Calculated properties

optB88-vdW//rev-vdW-DF2 gives Hf(NH3)Br3* dissociation into HfBr3* and NH3* on the Hf/N-terminated HfN(100) surface (remark: this method puts whole depositions too far uphill) a reaction energy with each species adsorbed separately of 0.11 eV. rev-vdW-DF2 predicts that the reaction Al(dmap)(CH3)2* → Al(dmap)(CH3)* + CH3* on Al/Cu-terminated θ-CuAl2(101) (dmap: 1-dimethylamino-2-propoxide) (remark: this method puts whole depositions too far uphill) has a reaction energy with each species adsorbed separately of -0.37 eV. rev-vdW-DF2 gives the reaction HCOOH* → HCO* + OH* on Ir(211) precovered with 9.1 CO per nm² (1.09 nm² cell) (remark: not checked against measurements) a reaction energy with each species adsorbed separately of 0.52 eV. r²SCAN+rVV10//rev-vdW-DF2 gives Al(N(CH3)2)F(ad) dissociation to AlF(ad) + N(CH3)2(ad) over NiAl(100) with Al termination (remark: this method puts whole depositions too far uphill) a reaction energy with each species adsorbed separately of -0.11 eV. RPBE//rev-vdW-DF2 predicts that loss of a C atom from CHCCHCCHC* to the Rh(100) surface, leaving CHCCHCCH* + C* (remark: not checked against measurements) has a reaction energy with each species adsorbed separately of -0.22 eV. optB88-vdW//rev-vdW-DF2 gives the reaction Al(hfac)Cl* → AlCl* + hfac* on Al/Cu-terminated η2-CuAl(001) (axes b < c < a) (hfac: hexafluoroacetylacetonate) (remark: this method puts whole depositions too far uphill) a reaction energy with each species adsorbed separately of 0.98 eV. RPBE//rev-vdW-DF2 gives PH3* → PH2* + H* on Al/Ru-terminated RuAl(110) (remark: not checked against measurements) a reaction energy with each species adsorbed separately of -0.89 eV. RPBE//rev-vdW-DF2 predicts that Al(CH3)F* → Al(CH3)* + F* on D0₂₃-ZrAl3(110), Al-terminated (remark: this method puts whole depositions too far uphill) has a reaction energy with each species adsorbed separately of 0.15 eV.